DFT results

| Formula | Symmetry | System | Method | Result | observed |
|---|---|---|---|---|---|
| radium aluminum germanide RaAl2Ge2 | I4/mmm, tetragonal | (102) face | r2SCAN | surface energy σ 0.63 J/m² | - |
| Ca(H2PO2)2 (calcium hypophosphite) | C2/c, monoclinic | - | r2SCAN | density 2.01 g/cc; energy relative to the most stable decomposition products 43 meV per atom; cohesive energy per atom 4.30 eV per atom | density 2.02 g/cm³ (monoclinic) |